First-principles data

Within rev-vdW-DF2//r2SCAN+rVV10, the reaction I(g) → I(surface) on I/Si(111), coverage 1.3 I nm⁻², adsorbed on the clean 2×2 adatom/rest-atom reconstruction (1.53 nm² supercell) (remark: r2SCAN+rVV10 missed its lab check on metals; a rebuilt layer, which a real surface needn't reach) is found to have a coverage-averaged reaction energy, 0 → this coverage of -3.04 eV. Hydrogen at an interstitial site in cubic ordered AlSb0.75As0.25 [P-43m, cubic] (atomically ordered alloy, growth limit most favourable to defect formation, hydrogen chemical potential of -0.71 eV measured from the element) was studied in r2SCAN+rVV10 with HSE06 band edges (remark: a lower state may be missing; not checked against measurements), where its defect formation energy of the +1 charge state for E_F at the valence band edge equals 1.31 eV, its defect formation energy of the 0 charge state for E_F at the valence band edge equals 2.40 eV, its defect formation energy of the -1 charge state for E_F at the valence band edge equals 2.51 eV and its energy of defect formation with the Fermi level at the gap centre equals 1.80 eV. orthorhombic antipolar Hf0.5Zr0.5O2 (space group No. 61, Pbca) containing titanium on 12.5% of its cation sites (in-plane lattice fixed to the polar phase's (001) plane at 0% biaxial strain, most stable orientation of this phase, one Hf14Zr14Ti4O64 special quasirandom structure) was studied in HSE06 on r2SCAN+rVV10 geometries (remark: not checked against measurements), where its calculated band gap (counting any defect levels) equals 4.59 eV. Within ωB97M-V/SMD//B3LYP-D4, Si-H bond oxidation by H2SO5 in water, with the Si(OSiH3)2(SiH3)-H cluster representing silicon's native oxide (+3 explicit H2O, [preassociated etchant] = 1 M, stepwise oxidation) (remark: this method missed its lab check) is found to have a relative electronic energy of the pre-reactive complex (separated reactants set to zero) of -30.5 kJ/mol, a ΔE_el(separated reactants → TS1, Si–O formation + 3 H transfers) of 32.0 kJ/mol, an electronic energy of the second transition state relative to the separated reactants (H-O forms, Si-H breaks, O-O breaks and 3 H transfers) of 62.7 kJ/mol and a ΔE_elec of the product complex vs. separated reactants of -509.2 kJ/mol. Within r2SCAN+rVV10, a near-interface Si-O bond (regular, non-defective) in SiO2 on polar-face 4H-SiC (1.7 Å into the amorphous SiO2 from interface 1, the Si face, (0001), of 4H-SiC against SiO2, total charge 0, reaction: among the atoms of Si-O + HF, a step that breaks F-H and forms Si-F and O-H) (remark: one path at one site in one model; not checked against measurements) is found to have an IS energy referenced to the separated reactants, neutral site and gas-phase HF of 0.10 eV and an E_FS − E(site⁰) − E(HF, gas) of 1.00 eV. the elementary step *Zn(C2H5)2 + *WO2Cl2 → *Zn(C2H5)2Cl + *WO2Cl on the W(110) surface was studied in rev-vdW-DF2 (remark: this method puts whole depositions too far uphill; a pose with a barely broken bond is lower; a bond is so stretched that an adsorbate may be little more than its pieces), where its ΔE of reaction with adsorbates at infinite separation equals 1.01 eV. Within RPBE on r2SCAN+rVV10 geometries, the short-circuited Mo(110)/Pca2_1-Hf0.5Zr0.5O2(001)/Mo(110) heterostructure (8 cation planes thick, ordered alloy, bcc Mo strained to fit the film, single domain, polarization counted from cubic fluorite, with Ge in place of all the outermost cations at its top interface, polarized toward the top interface) (remark: not checked against measurements; an interface reacted) is found to have a change in electron barrier height at the top interface relative to the stoichiometric interface of -0.41 eV. Within HSE06 at r2SCAN's lattice, C on O's site next to Si on Zr's site in monoclinic ZrO2 [P21/c] (charge -2, at a 4-fold site of O, C1 symmetry, local vibrational mode: the 2nd highest of 2) (remark: its lab check passed, but had no case like this; the structure may be metastable in r2SCAN; may lie within the host's longitudinal optical band) is found to have a harmonic wavenumber of 855 1/cm. Within r2SCAN molecular dynamics, one impact of a neutral 50 eV Ar atom on clean Ge(100) (p(2×2), buckled dimers) (impact along the surface normal, aimed at 0.1 Å from the centre of the broadest gap between the top-lying atoms, b = 1.88 Å relative to Ge 1.6 Å below the top and b = 0.26 Å relative to Ge 3.0 Å below the top, slab at 0 K, depths from the host's highest atom, sign negative above it) (remark: one trajectory, not a mean) is found to have a projectile depth at 0.8 fs of -2.22 Å, a projectile depth at 5 fs of -1.57 Å, a projectile depth at 9.2 fs of -0.92 Å, a projectile depth at 13.4 fs of -0.27 Å, a projectile depth at 17.7 fs of 0.38 Å and a projectile depth at 22.1 fs of 1.02 Å. the reaction CH2CHCH2* → CH2CHCH* + H* on Al/Cu-terminated θ-CuAl2(101) was studied in harmonic transition-state theory on optB88-vdW//rev-vdW-DF2 (remark: the same calculation in rev-vdW-DF2 missed its lab check on barriers; the surface itself rearranges), where its log10(k_f/s⁻¹) at 200 °C equals 0.7, its log10(k_f/s⁻¹) at 300 °C equals 2.8 and its log10(k_f/s⁻¹) at 400 °C equals 4.3. Within r2SCAN+rVV10, a C atom (in C4H11NSi; bonded to 2 H and C, and to 3 Mo of the surface) of reacted SiH3(NEt2) (split into C4H11NSi (on Mo) and 2 × H (on Mo)) on bare Mo(110) (coverage 0.89 per nm²) (remark: other products may be lower) is found to have a d_min(C–H) of 1.11 Å, a longest C–H bond length of 1.13 Å, a C-C bond distance of 1.54 Å, a distance from C to the nearest surface Mo atom of 2.38 Å, a max. C-Mo bond length (adsorbate-substrate) of 2.49 Å and a vertical position with respect to the top non-H surface atom prior to adsorption of 1.8 Å. CH2CCH2 on CH3C/Ir(111) at a precoverage of 6.2 CH3C/nm² (supercell area of 1.61 nm²) was studied in optB88-vdW//rev-vdW-DF2 (remark: the same calculation in rev-vdW-DF2 missed its lab check on clean surfaces; the clean surface's cell may differ in width), where its shift in adsorption energy vs. the clean surface (positive if weaker) equals 0.88 eV.